Simulation summary

free-standing α-Al2O3(11-20) slab (corundum, R-3c) with 6 cation layers, planes indexed in a 4.8 Å × 4.8 Å × 13.0 Å cell, peroxide-type O adatom coverage of 1 per 36 Å² cell on each face | r2SCAN+rVV10 (remark: not checked against measurements; the k-mesh can miss a band edge) | E_vac − E_VBM averaged over both surfaces 7.65 eV | mean electron affinity of the two faces 3.34 eV | calculated VBM–CBM gap (counting any surface states) 4.32 eV
Sc-doped monoclinic Hf0.5Zr0.5O2 (P21/c) with Sc on 6.25% of cation sites and charge-compensating vacancies on 1.56% of O sites, polar-phase (111) in-plane lattice, ε_∥ = 0%, this phase in its lowest-energy epitaxial orientation, single quasirandom Hf15Zr15Sc2O63 supercell | HSE06 on r2SCAN+rVV10 geometries (remark: not checked against measurements; the monoclinic phase is strongly distorted) | relative energy (polar Pca2_1 film = 0) 13.0 meV per formula unit
zinc-blende GaAs in F-43m, interstitial Fe, neutral, 2 unpaired electrons | HSE06 (partly with r2SCAN force constants) + T-matrix (remark: not checked against measurements; leaves out scattering by the defect's spin or reorientation) | phonon-scattering resonance frequency f_res 3.6 THz
monoclinic HfO2 in P21/c, Au on Hf's site, net spin 0 μB at charge -3 and 1 μB at charge -4 | HISS (remark: it has rearranged away from the named sites; one charge is never the lowest (negative U); from an extrapolated curve; such values missed their lab check) | E_rel (q = -4, from the q = -3 geometry) 1.33 eV | electron–phonon coupling strength (Huang–Rhys factor) in charge state -4, from the geometry of charge state -3 60
clean Ru(0001), C atom (in C6H14N; bonded to 3 H and C; one of 4 alike) of the adsorbed product of the step SiH3(NiPr2) → SiH3* + NiPr2*, adsorbed at a surface density of 0.99 × 10¹⁴ per cm² | r2SCAN ΔSCF on r2SCAN+rVV10 geometries (remark: its lab check passed, but had no case like this; the product may have lower forms; a charge-transfer final state, so the main line may lie higher) | C 1s XPS peak position on a Fermi-referenced binding-energy scale calibrated with one measured line 284.74 eV
antipolar orthorhombic (Pbca) HfO2 with Zr on 25% of the cation sites, with the dopants filling adjacent cation planes in turn, normal to the polar phase's a axis, unstrained Hf24Zr8O64 supercell | LDA | calculated VBM–CBM gap (counting any defect levels) 4.09 eV
gas-phase ion-pair formation e⁻ + InCl3(NCMe) → InCl3⁻ + MeCN⁺ + e⁻, NCMe: acetonitrile | r2SCAN-D4//ωB97X-D3(BJ) (remark: not checked against measurements) | thermochemical threshold at 0 K 10.09 eV
cubic elemental silver in Fm-3m, substitutional Sb atom | r²SCAN | relaxation volume in a 216-site supercell 8.9 Å^3 | minimum interatomic distance between the defect atom and Ag 2.96 angstrom | Bader charge of the Sb defect atom 0.02 e
a Si dangling bond (backed by three O) near the interface of SiO2 on Si0.75Ge0.25(110) strained to Si, 4.3 Å into the amorphous SiO2 from interface 2, total charge 0, reaction: Si• + NH3 → Si-NH2 + H | HISS (remark: one path at one site in one model; the bonds that change differ from those named; an end point may not be fully relaxed; not checked against measurements) | TS energy referenced to the separated reactants, neutral dangling bond and gas-phase NH3 0.43 eV
Mo6SbS8 in R-3, r2SCAN structure | r2SCAN + SOC + Boltzmann transport with a constant mean free path (remark: the same calculation in r2SCAN missed its lab check; a component's sign depends on the scattering that is assumed; so anisotropic that a polycrystal's value can lie far from the mean) | ordinary low-field Hall coefficient R_H for B ∥ a at 295 K (negative for electrons) 4.09 ×10⁻¹⁰ m³/C | weak-field ordinary Hall constant at 295 K for a c-axis field (positive if hole-like) 8.26 ×10⁻¹⁰ m³/C | orientationally averaged weak-field ordinary Hall coefficient at 295 K 5.48 ×10⁻¹⁰ m³/C
a-In–Ga–Zn–O with cation ratio In:Ga:Zn = 3:1:1, O atom (neighbours In at 2.09 Å (which has 5 O), In at 2.11 Å (6 O), In at 2.14 Å (6 O)), quenched, defect-free, sample ID 4, 1 eV broadening applied, energy calibrant: measured ZnO peak | LAK with a full core hole on r2SCAN geometries (remark: not checked against measurements; a learned potential made the glass) | O K-edge σ_abs at peak 1 of 2 0.93 Mb | O K-edge XAS intensity at the top of peak 2 of 2 (as a cross section) 0.91 Mb
aqueous F⁻ attack on cluster-modeled low-k organosilicate (Si(OH)3-CH3) with Si-C bond rupture, associative pathway, 3 additional explicit waters, etchant concentration 1 mol/L | PBE0-D3(BJ)/SMD//B3LYP-D4 (remark: this method missed its lab check) | maximum Gibbs energy rise from the reactants or any minimum to a later transition state at 25 °C 156.2 kJ mol⁻¹ | lg(k/s⁻¹) per bond from Eyring theory at 25 °C and c(etchant) = 1 mol/L -14.6
zircon-type ZrSiO4, Al substituting for Si, charge -1, atom: Si with 4 O at 1.62 to 1.63 Å, 3.6 Å from the defect | r2SCAN ΔSCF (remark: such values missed their lab check; the frozen core may make Si's shifts 10 to 20% too large) | E_B(Si 2p) − E_B(Si 2p, perfect crystal) -0.25 eV | Si 2p BE shift due to initial-state effects, relative to the perfect lattice -0.24 eV | final-state contribution to the Si 2p core-level shift relative to the perfect crystal -0.01 eV
diamond (carbon), substitutional N atom, defect charge of -1 | HSE (remark: from a small supercell, whose images affect the defect strongly) | on-site force constant of N along the softest direction 25.3 eV/Å² | intermediate principal value of the onsite force-constant tensor Φ_ii of the nitrogen atom 57.8 eV/Å² | on-site IFC of N (stiffest axis) 57.8 eV/Å²
otherwise clean Si(001)-2×1, with its top layer of Ge, reaction BH* → B* + H* (decomposition of an adsorbed fragment; the group's H moves to a surface Ge atom that is three or more bonds from its site) bridging neighbouring atoms of two dimers in one row (Ge and Ge), 2.36 nm² cell | rev-vdW-DF2//r2SCAN+rVV10 (remark: not checked against measurements; a state with two lone dangling bonds may have a lower, spin-polarized form; its electronic state is in doubt; the reference surface relaxed to a lower form; the surface rearranged as it relaxed) | energy change of the reaction 1.46 eV
zincblende Al0.67Sc0.33N containing substitutional Be (8.33 at.%, cation basis) and O (8.33 at.%, anion basis), no applied stress, one SQS realization with cell contents Al28Sc16Be4N44O4 | r2SCAN+rVV10 (remark: not checked against measurements) | E − E_wz 107.8 meV per formula unit
CaCu5-type YCu5 | GGA-PBEsol (remark: not checked against measurements) | total Fermi surface area, summed over both spins 32.0 Å⁻² | average Fermi velocity 6.57 ×10⁵ m/s | N(E_F) 0.485 states/(eV atom)
short-circuited capacitor of tetragonal P4mm BaTiO3(001) with VN(001) electrodes, 17 cation planes thick, ending in TiO2, rock-salt VN strained to fit the film, abrupt single-domain model | LDA on r2SCAN+rVV10 geometries (remark: the same calculation in r2SCAN+rVV10 missed its lab check; carriers spilled into the film in r2SCAN+rVV10, so barriers and fields reflect a pinned band edge, not the interface; includes any change in the interface's bonding) | switching-induced shift of the electron injection barrier (P away from minus toward the electrode) 0.10 eV
clean Ir(111), C atom (bonded to H and 2 C, and to 2 Ir of the surface; C-C 1.45 to 1.48 Å, C-surface Ir 2.14 to 2.34 Å) of intact adsorbed CoCp2, adsorbed at a surface density of 0.98 × 10¹⁴ per cm² | r2SCAN+rVV10 (remark: partly dissociated, with a bond stretched by over 18%) | C-H bond distance 1.18 angstrom | Δz above the uppermost heavy atom of the adsorbate-free surface 1.8 angstrom
bixbyite indium(III) oxide in Ia-3, N substituting for O, charge 0, spin 1/2, about C1 symmetry, nucleus: In with 5 O at 2.14 to 2.27 Å and 1 N at 2.18 Å, 2.18 Å from the atom with the most spin | r2SCAN on HSE06 geometries (remark: the isotropic part lacks core polarization) | indium-115 isotropic HFC constant -160 MHz | ¹¹⁵In anisotropic HF coupling A_aniso (A∥ = A_iso + 2A_aniso) -3.82 MHz
Lu–Hf pair (neutral atoms, isolated), lowest electronic state identified | scalar-relativistic r2SCAN | energy of the next electron configuration found above the lowest at 1.1 Å separation 0.55 eV | energy of the next electron configuration found above the lowest at 1.3 Å separation 0.71 eV | energy of the next electron configuration found above the lowest at 1.4 Å separation 0.19 eV | energy of the next electron configuration found above the lowest at 1.5 Å separation 0.24 eV | energy of the next electron configuration found above the lowest at 1.6 Å separation 0.02 eV | energy of the next electron configuration found above the lowest at 1.8 Å separation 0.27 eV
the reaction MoCl* + H* → Mo* + HCl* on Si-terminated hexagonal MoSi2(10-11) | harmonic transition-state theory on rev-vdW-DF2 (remark: this method missed its lab check on barriers; the saddle is mainly another motion than the bond's breaking) | log10(k_f/s⁻¹) at 200 °C, per site at unit coverages -11.0 | log10(k_f/s⁻¹) at 300 °C, per site at unit coverages -6.6 | log10(k_f/s⁻¹) at 400 °C, per site at unit coverages -3.4 | log10(k_rev/s⁻¹) at 300 °C, per site at unit coverages 11.6
the reaction CHCC* → CHC* + C* on Mo(111) | harmonic transition-state theory on rev-vdW-DF2 (remark: this method missed its lab check on barriers) | log10 k_fwd (s⁻¹) at 200 °C 1.0 | log10 k_fwd (s⁻¹) at 300 °C 3.1 | log10 k_fwd (s⁻¹) at 400 °C 4.5 | log10(k_rev/s⁻¹) at 300 °C, per site at unit coverages 1.0
gas-phase dissociation NiCpF⁺ → NiF + Cp⁺ | ωB97M-V//ωB97X-D3(BJ) (remark: not checked against measurements; spin-contaminated) | reaction energy for dissociation at 0 K 3.13 eV
the reaction CH3CH2CH2C* → CH3CH2CHC* + H* on Ru/Si-terminated CsCl-type RuSi(110) | rev-vdW-DF2 | breaking C-H bond distance at the TS 1.83 angstrom | magnitude of the imaginary frequency at the transition state in the rigid-slab approximation 440 cm-1 | net Bader charge on the adsorbate in the activated complex -1.00 e | ZPE difference between transition state and initial state -0.14 eV
gaseous AlCl2(NMe3), name: dichloro(trimethylamine)aluminium | ωB97M-V//ωB97X-D3(BJ) | contribution of aluminum 3s atomic orbitals to the molecular orbital holding the excess electron in the relaxed anion 49 % | contribution of aluminum 3p atomic orbitals to the molecular orbital holding the excess electron in the relaxed anion 23 % | contribution of chlorine 3p atomic orbitals to the molecular orbital holding the excess electron in the relaxed anion 18 % | fraction of the relaxed anion's excess-electron orbital outside the occupied free-atom shells 5 % | excess-electron orbital RMS radius (optimised anion) 2.1 angstrom
SiC in P63mc, interstitial H at the double Shockley stacking fault (6,2) on (0001), 4H polytype, Zhdanov numbers counted towards the Si face, charge +1, relative to its lowest site in the bulk on the polar fault's lower-energy side | r2SCAN (VASP) (remark: not checked against measurements; a relaxation didn't converge; uncertain by about 0.01 eV from the potential step across the fault) | site energy (0.3 Å from the fault's middle towards the cation face, beside 1 C, the lower of its 2 distinct values) 0.142 eV | site energy (0.3 Å from the fault's middle towards the cation face, beside 1 C, the higher of its 2 distinct values) 0.188 eV | defect site energy at a distance of 0.4 Å from the central plane of the fault in the anion-face direction (coordination: 1 C) 0.124 eV | defect site energy at a distance of 2.2 Å from the central plane of the fault in the anion-face direction (coordination: 1 C) 0.078 eV | site energy E_site for a position adjacent to 1 C and offset 2.8 Å from the middle of the fault toward the cation-polar face 0.207 eV | defect site energy at a distance of 3.0 Å from the central plane of the fault in the anion-face direction (coordination: 1 C) 0.064 eV
a-In–Ga–Zn–O with cation ratio In:Ga:Zn = 2:2:1, O atom (bonded to 4 In; 3.54 Å from the defect) at interstitial H (charge +1; as a hydroxyl; nearest metals In at 2.3 Å, In at 2.6 Å, In at 2.7 Å, In at 2.7 Å and Ga at 3.0 Å) | r²SCAN (remark: not checked against measurements; a learned potential made the glass; includes a lasting rearrangement of the glass; without the cell's charged background, about 0.2 eV higher per unit of positive charge; with the core hole its sign may differ) | initial-state oxygen 1s core-electron binding energy minus its mean value in the film without defects 0.28 eV | ΔE_B(O 1s, initial state) with respect to the same site in the defect-free cell -0.01 eV
S_Hf in free-standing monolayer 1T-HfS2 | HSE (remark: such sites, shapes and spins missed their lab check) | N_↑ − N_↓ (q = +2) 0.0 Bohr magnetons | N_↑ − N_↓ (q = 0) 0.0 Bohr magnetons | N_↑ − N_↓ (q = -1) 1 Bohr magnetons | N_↑ − N_↓ (q = -2) 0.0 Bohr magnetons
gas-phase reaction BaEt2 → BaHEt + C2H4 | CCSD(T)//PBE0-D3(BJ) (remark: not checked against measurements) | reaction enthalpy change, ΔH_rxn (298 K) 93.7 kJ mol⁻¹
am-Ga2O3, Ga atom (bonded to 5 O at 1.92 to 1.99 Å) (the lower in coupling of 2 such), no defects, quench #2 | LAK on r2SCAN geometries (remark: such values missed their lab check; a learned potential made the glass) | C_Q(⁷¹Ga) -13.7 MHz
the aqueous cleavage of the Si-N bond of Si(NHSiH3)2F-NHSiH3 (a cluster model of silicon nitride) by H3PO4 with H3O⁺, 3 further explicit waters, etchant at 1 mol/L, its parts already together, associative path | ωB97M-V/SMD//B3LYP-D4 (remark: this method missed its lab check) | electronic energy ΔE of the prereaction complex referenced to the free reactants -43.7 kJ mol⁻¹ | E_el(TS1, Si-O formation) − E_el(separated reactants) -43.9 kJ mol⁻¹ | electronic energy of the intermediate adduct with respect to the isolated reactants -81.5 kJ mol⁻¹ | TS2 electronic energy (Si-N bond breaks, vs. free reactants) -50.9 kJ mol⁻¹ | E_el(product complex) − E_el(separated reactants) -105.3 kJ mol⁻¹